Simulation summary

Calculations on the (111) surface of Se [Pm-3m] (6.4 Å film) with WC yield a density of states within about 0.2 eV of the Fermi level of 0.714 states/eV per atom.
Calculations on a (11-20)-oriented SnGaTi4 surface [P-6m2] (4.6 Å slab) with rev-vdW-DF2 yield a density of states within about 0.2 eV of the Fermi level of 1.613 states/eV per atom.
With MS-B86bl, we obtain for an atomically thin sheet of ordered ZrSe0.5Te1.5 [P-3m1] (3 monolayers) a density of states within about 0.2 eV of the Fermi level of 0.176 states/eV per atom.
With rev-vdW-DF2, we obtain for a (1 0 0)-oriented PtLa3Te2 surface [I4/mmm] (6.7 Å slab) a density of states within about 0.2 eV of the Fermi level of 0.805 states/eV per atom.
Calculations on a (1 0 0)-oriented CuTa surface [P4/nmm] (11.1 Å slab) with vdW-DF3-opt1 yield a density of states within about 0.2 eV of the Fermi level of 0.754 states/eV per atom.
Calculations on a (1 1 0)-oriented InNbHf surface [I4mm] (17.5 Å slab) with DFT-PBEsol yield a density of states within about 0.2 eV of the Fermi level of 1.303 states/eV per atom.
With DFT-PBEsol, we obtain for a (100) slab of ZrYGe (film thickness ~8 Å, plane indexed on the ordered lattice, La replacing the outermost Y atoms) a density of states within about 0.2 eV of the Fermi level of 1.046 states/eV per atom.
Calculations on a (0 0 1)-oriented AgAu surface [Pmma] (10.0 Å slab) with r²SCAN+rVV10+SOC yield a density of states within about 0.2 eV of the Fermi level of 0.282 states/eV per atom.
With PBEsol+SOC, we obtain for CrMnAl2 [P4mm] a density of states within about 0.2 eV of the Fermi level of 0.365 states/eV per atom.
Calculations on a (1 0 0)-oriented GaTi3 surface [Pmmn] (9.2 Å slab) with HISS yield a density of states within about 0.2 eV of the Fermi level of 0.533 states/eV per atom.
Calculations on a (1 0 0)-oriented AgPdCaSi2 surface [I-4m2] (10.5 Å slab) with HSEsol yield a density of states within about 0.2 eV of the Fermi level of 0.407 states/eV per atom.
Calculations on the (110) surface of CdHg2Te3 [F222] (7.5 Å film) with DFT-HSE06 yield a density of states within about 0.2 eV of the Fermi level of 0.134 states/eV per atom.
Calculations on a (1 0 0)-oriented Mo5V surface [Cmmm] (6.6 Å slab) with DFT-r2SCAN (remark: doubtful) yield a density of states within about 0.2 eV of the Fermi level of 1.009 states/eV per atom.
With DFT-PBEsol, we obtain for a (10-10)-oriented Ag6Sr2Ba surface [P6/mmm] (21.4 Å slab) a density of states within about 0.2 eV of the Fermi level of 0.369 states/eV per atom.
With HSE03, we obtain for a (0 1 0)-oriented Y6Sb5Se surface [C2/m] (12.8 Å slab) a density of states within about 0.2 eV of the Fermi level of 0.253 states/eV per atom.
Calculations on a (1 1 0)-oriented CuRh5 surface [C2/m] (6.8 Å slab) with DFT-r2SCAN yield a density of states within about 0.2 eV of the Fermi level of 1.648 states/eV per atom.